Simulation summary

amorphous Si3N4 with 4.3 NH2 and 4.3 NH per nm², Si2H6 adsorbed, 1.16 nm² cell; transition-state theory on optB88-vdW//r2SCAN+rVV10 (remark: not checked against measurements; one patch of a glass that a learned potential made; the slab has a lower form); Arrhenius activation energy of molecular desorption at 250 °C: 0.48 eV; log10(k_des/s⁻¹) for molecular desorption at 150 °C: 10.1; log10(k_des/s⁻¹) for molecular desorption at 250 °C: 11.2; log10(k_des/s⁻¹) for molecular desorption at 350 °C: 12.0; log10(k_des/s⁻¹) for molecular desorption at 450 °C: 12.5
amorphous MoO3, OH coverage 4.1 nm⁻² (native MoOx model), HfCl4 adsorbed on a full inhibitor layer of butanethiol (bound by BuSH + OH* → C4H9S* + H2O; 4.1 per nm²), less one molecule per cell,, 1.46 nm² cell; transition-state theory on rev-vdW-DF2//r2SCAN+rVV10 (remark: not checked against measurements; one patch of a glass that a learned potential made; with estimated vibrations); Arrhenius activation energy of molecular desorption at 250 °C: 1.11 eV; log10(k_des/s⁻¹) for molecular desorption at 150 °C: 4.5; log10(k_des/s⁻¹) for molecular desorption at 250 °C: 7.1; log10(k_des/s⁻¹) for molecular desorption at 350 °C: 8.8
amorphous Ta2O5 film surface with an areal OH density of 4.7/nm², bis(ethylcyclopentadienyl)ruthenium adsorbed on a full inhibitor layer of butanethiol (bound by BuSH + OH* → C4H9S* + H2O; 3.1 per nm²), less one molecule per cell,, 1.27 nm² cell; transition-state theory on ωB97M-V//r2SCAN+rVV10 (remark: not checked against measurements; one patch of a glass that a learned potential made; the slab has a lower form; with estimated vibrations); Arrhenius activation energy of molecular desorption at 250 °C: 1.45 eV; log10(k_des/s⁻¹) for molecular desorption at 150 °C: 1.0; log10(k_des/s⁻¹) for molecular desorption at 250 °C: 4.3; log10(k_des/s⁻¹) for molecular desorption at 350 °C: 6.5
bare TiN(100) surface, RuO4 adsorbed on a full inhibitor layer of trimethoxy(propyl)silane (bound by Si(nPr)(OMe)3 → SiC5H13O2* + CH3O*; 1.7 per nm²), 1.78 nm² cell; transition-state theory on optB88-vdW//r2SCAN+rVV10 (remark: not checked against measurements; with estimated vibrations); Arrhenius activation energy of molecular desorption at 250 °C: 3.36 eV; log10(k_des/s⁻¹) for molecular desorption at 150 °C: -22.3; log10(k_des/s⁻¹) for molecular desorption at 250 °C: -14.6; log10(k_des/s⁻¹) for molecular desorption at 350 °C: -9.4
clean (110) facet of W, butyltrihydroxysilane adsorbed, 1.13 nm² cell; transition-state theory on r2SCAN+rVV10 (remark: the adsorbed molecule has a nearly broken bond); Arrhenius activation energy of molecular desorption at 250 °C: 2.16 eV; log10 of the desorption prefactor of the molecularly adsorbed species in s⁻¹ at 250 °C: 20.8; log10(k_des/s⁻¹) for molecular desorption at 150 °C: -4.9; log10(k_des/s⁻¹) for molecular desorption at 250 °C: 0.0; log10(k_des/s⁻¹) for molecular desorption at 350 °C: 3.4; log10(k_des/s⁻¹) for molecular desorption at 450 °C: 5.7
clean (001) surface of C54-TiSi2, ethanol adsorbed, 1.57 nm² cell; transition-state theory on rev-vdW-DF2//r2SCAN+rVV10 (remark: not checked against measurements; the slab has a lower form); Arrhenius activation energy of molecular desorption at 250 °C: 1.04 eV; log10(k_des/s⁻¹) for molecular desorption at 150 °C: 3.8; log10(k_des/s⁻¹) for molecular desorption at 250 °C: 6.2; log10(k_des/s⁻¹) for molecular desorption at 350 °C: 7.8; log10(k_des/s⁻¹) for molecular desorption at 450 °C: 8.9
hydroxylated monoclinic ZrO2 (-111) surface with a bridging OH density of 4.5 nm⁻², tricarbonyl(trimethylenemethane)ruthenium adsorbed on a full inhibitor layer of butanethiol (bound by BuSH + OH* → C4H9S* + H2O; 3.0 per nm²), 1.33 nm² cell; transition-state theory on ωB97M-V//r2SCAN+rVV10 (remark: not checked against measurements; with estimated vibrations); Arrhenius activation energy of molecular desorption at 250 °C: 0.90 eV; log10(k_des/s⁻¹) for molecular desorption at 150 °C: 6.8; log10(k_des/s⁻¹) for molecular desorption at 250 °C: 8.9; log10(k_des/s⁻¹) for molecular desorption at 350 °C: 10.3
clean (0001) facet of Ru, MoO2Cl2 adsorbed on a full inhibitor layer of acetic acid (bound by AcOH → C2H3O2* + ½ H2; 7.6 per nm²), 1.57 nm² cell; transition-state theory on optB88-vdW//r2SCAN+rVV10 (remark: not checked against measurements; the adsorbed precursor is ionized, so this holds only at about one per cell; with estimated vibrations); Arrhenius activation energy of molecular desorption at 400 °C: 0.64 eV; log10(k_des/s⁻¹) for molecular desorption at 250 °C: 10.2; log10(k_des/s⁻¹) for molecular desorption at 400 °C: 11.6; log10(k_des/s⁻¹) for molecular desorption at 550 °C: 12.5
clean (110) facet of Mo, GaCl3 adsorbed on a full inhibitor layer of (dimethylamino)trimethylsilane (bound by SiMe3(NMe2) → SiC5H14N* + ½ H2; 2.0 per nm²), 1.54 nm² cell; transition-state theory on r2SCAN+rVV10 (remark: not checked against measurements; with estimated vibrations); Arrhenius activation energy of molecular desorption at 250 °C: 2.02 eV; log10 of the desorption prefactor of the molecularly adsorbed species in s⁻¹ at 250 °C: 17.2; log10(k_des/s⁻¹) for molecular desorption at 150 °C: -6.9; log10(k_des/s⁻¹) for molecular desorption at 250 °C: -2.3; log10(k_des/s⁻¹) for molecular desorption at 350 °C: 0.8
amorphous Al2O3 film surface with an areal OH density of 7.2/nm², Hf(NO3)4 adsorbed, 1.11 nm² cell; transition-state theory on r2SCAN+rVV10 (remark: not checked against measurements; includes a surface proton's move; one patch of a glass that a learned potential made; the slab has a lower form); Arrhenius activation energy of molecular desorption at 250 °C: 2.22 eV; log10 of the desorption prefactor of the molecularly adsorbed species in s⁻¹ at 250 °C: 19.9; log10(k_des/s⁻¹) for molecular desorption at 150 °C: -6.5; log10(k_des/s⁻¹) for molecular desorption at 250 °C: -1.5; log10(k_des/s⁻¹) for molecular desorption at 350 °C: 2.0; log10(k_des/s⁻¹) for molecular desorption at 450 °C: 4.4
amorphous SiO2 film surface with an areal OH density of 4.1/nm², isopropoxodimethylaluminium adsorbed on a full inhibitor layer of acetic acid (bound by AcOH + OH* → C2H3O2* + H2O; 3.4 per nm²), less one molecule per cell,, 1.45 nm² cell; transition-state theory on r2SCAN+rVV10 (remark: not checked against measurements; one patch of a glass that a learned potential made; the slab has a lower form; with estimated vibrations); Arrhenius activation energy of molecular desorption at 250 °C: 1.40 eV; log10 of the desorption prefactor of the molecularly adsorbed species in s⁻¹ at 250 °C: 20.2; log10(k_des/s⁻¹) for molecular desorption at 150 °C: 3.5; log10(k_des/s⁻¹) for molecular desorption at 250 °C: 6.7; log10(k_des/s⁻¹) for molecular desorption at 350 °C: 8.9
clean (111) facet of Cu, dicarbonyl(methylcyclopentadienyl)(nitrosyl)molybdenum adsorbed, 0.88 nm² cell; transition-state theory on rev-vdW-DF2//r2SCAN+rVV10 (remark: this method missed its lab check on desorption); Arrhenius activation energy of molecular desorption at 250 °C: 0.68 eV; log10(k_des/s⁻¹) for molecular desorption at 150 °C: 10.1; log10(k_des/s⁻¹) for molecular desorption at 250 °C: 11.7; log10(k_des/s⁻¹) for molecular desorption at 350 °C: 12.8
AlN(0001), with NH2 on three in four of the top Al atoms and NH3 on the rest, bis(cyclopentadienyl)ruthenium adsorbed, 1.00 nm² cell; transition-state theory on HSE06-D3(BJ)//r2SCAN+rVV10 (remark: not checked against measurements; the polar slab has an unscreened field); Arrhenius activation energy of molecular desorption at 250 °C: 0.48 eV; log10(k_des/s⁻¹) for molecular desorption at 150 °C: 10.5; log10(k_des/s⁻¹) for molecular desorption at 250 °C: 11.6; log10(k_des/s⁻¹) for molecular desorption at 350 °C: 12.3; log10(k_des/s⁻¹) for molecular desorption at 450 °C: 12.8
amorphous TiO2 with 4.1 OH per nm², 3-hexyne adsorbed, 1.46 nm² cell; transition-state theory on HSE06-D3(BJ)//r2SCAN+rVV10 (remark: not checked against measurements; one patch of a glass that a learned potential made); Arrhenius activation energy of molecular desorption at 250 °C: 0.96 eV; log10(k_des/s⁻¹) for molecular desorption at 150 °C: 5.5; log10(k_des/s⁻¹) for molecular desorption at 250 °C: 7.7; log10(k_des/s⁻¹) for molecular desorption at 350 °C: 9.2; log10(k_des/s⁻¹) for molecular desorption at 450 °C: 10.2
amorphous HfO2 film surface with an areal OH density of 6.7/nm², (dimethylamino)trimethylsilane adsorbed, 1.19 nm² cell; transition-state theory on optB88-vdW//r2SCAN+rVV10 (remark: not checked against measurements; one patch of a glass that a learned potential made); Arrhenius activation energy of molecular desorption at 250 °C: 1.05 eV; log10(k_des/s⁻¹) for molecular desorption at 150 °C: 6.9; log10(k_des/s⁻¹) for molecular desorption at 250 °C: 9.3; log10(k_des/s⁻¹) for molecular desorption at 350 °C: 10.9; log10(k_des/s⁻¹) for molecular desorption at 450 °C: 12.0
amorphous WO3 with 4.1 OH per nm² (a model of tungsten's native oxide), MoO2Cl2 adsorbed on a full inhibitor layer of (dimethylamino)trimethylsilane (bound by SiMe3(NMe2) + H* → SiC3H9* + C2H7N; 2.7 per nm²), less one molecule per cell,, 1.46 nm² cell; transition-state theory on ωB97M-V//r2SCAN+rVV10 (remark: not checked against measurements; one patch of a glass that a learned potential made; with estimated vibrations); Arrhenius activation energy of molecular desorption at 400 °C: 0.80 eV; log10(k_des/s⁻¹) for molecular desorption at 250 °C: 10.3; log10(k_des/s⁻¹) for molecular desorption at 400 °C: 12.1; log10(k_des/s⁻¹) for molecular desorption at 550 °C: 13.1
wz-CoO(0001) with 5.7 bridging OH nm⁻², as a model of the native oxide on cobalt, bis(ethylcyclopentadienyl)ruthenium adsorbed on a full inhibitor layer of acetic acid (bound by AcOH + OH* → C2H3O2* + H2O; 5.7 per nm²), less one molecule per cell,, 1.40 nm² cell; transition-state theory on optB88-vdW//r2SCAN+rVV10 (remark: not checked against measurements; this method nearly closes the oxide's gap; with estimated vibrations); Arrhenius activation energy of molecular desorption at 250 °C: 0.89 eV; log10(k_des/s⁻¹) for molecular desorption at 150 °C: 7.7; log10(k_des/s⁻¹) for molecular desorption at 250 °C: 9.7; log10(k_des/s⁻¹) for molecular desorption at 350 °C: 11.1
Si0.5Ge0.5(100), with OH on each dimer's Si and H on its Ge, on alternate sides of the row, butanethiol adsorbed, 1.22 nm² cell; transition-state theory on r2SCAN+rVV10 (remark: not checked against measurements; one random arrangement of the alloy); Arrhenius activation energy of molecular desorption at 250 °C: 0.57 eV; log10 of the desorption prefactor of the molecularly adsorbed species in s⁻¹ at 250 °C: 17.2; log10(k_des/s⁻¹) for molecular desorption at 150 °C: 10.4; log10(k_des/s⁻¹) for molecular desorption at 250 °C: 11.7; log10(k_des/s⁻¹) for molecular desorption at 350 °C: 12.6